Simulation summary

- monoclinic Mg3Ga2SnO8 (Cm, monoclinic), neutral gallium monovacancy (site 2 of 2), 28-atom supercell, elemental reference states: HSE06 formation enthalpy 9.75 eV
- tetragonal gallium monophosphide (P42/mnm, tetragonal), (001) face, 3.8 Å thick film: SCAN+rVV10 VBM depth below vacuum 6.10 eV; vs measured: GaP (F-43m): ionisation energy 6.01 eV